First-principles data

[MS2] Mg3Se2Te (space group Imm2): theoretical band gap = 2.72 eV
[revTPSS] CdMg3S4 (space group Pmm2): volume = 23.6 Å³/atom
[r2SCAN meta-GGA] monoclinic Au2Ga2Se3Te (space group C2, #5) (remark: without LO-TO splitting): top optical phonon = 240 cm-1
[r2SCAN meta-GGA] tetragonal TiAu2Cu (space group P4mm, #99): energy of formation = -0.21 eV/atom
[HSE06 hybrid DFT] rhombohedral CrSbF6 (space group R-3, #148) (remark: doubtful: two programs disagree under PBEsol): volume = 16.4 Å³/atom
[HSE06 hybrid DFT] triclinic Cs2RbK3TeS2Se3 (space group P1, #1): volume = 39.9 Å³/atom
[MACE-MPA-0 (machine-learned potential)] W2IrRh (space group I4/mmm) (remark: without LO-TO splitting): top optical phonon = 180 cm-1
[PET-OMat-S (machine-learned potential)] rhombohedral CoPdSi4 (space group R-3m, #166): shear modulus (Hill average) = 44.27 GPa, Young's modulus (Hill average) = 120.1 GPa, elastic constant C11 = 206.3 GPa, elastic constant C12 = 114.9 GPa, elastic constant C13 = 108.9 GPa, elastic constant C33 = 184.5 GPa
[DFT (PBEsol)] tetragonal MgIr2Ga (space group P4/mmm, #123): density of states within about 0.2 eV of the Fermi level = 0.288 states/eV per atom, shear modulus (Hill average) = 105.5 GPa, Young's modulus (Hill average) = 270.5 GPa, elastic constant C11 = 357.1 GPa, elastic constant C12 = 113.0 GPa, elastic constant C13 = 151.2 GPa
[DFT (PBEsol)] tetragonal CuHg2GaTe4 (space group I-4, #82): energy of formation = -0.19 eV/atom
[HSE06 hybrid DFT] Cd4Cu (space group I4/mmm): volume = 19.7 Å³/atom
[EAM (force field)] tetragonal Ti3Cu2 (space group I4/mmm, #139): shear modulus (Hill average) = 34.59 GPa, Young's modulus (Hill average) = 93.67 GPa, elastic constant C11 = 116.4 GPa, elastic constant C12 = 99.27 GPa, elastic constant C13 = 101.1 GPa, elastic constant C33 = 129.6 GPa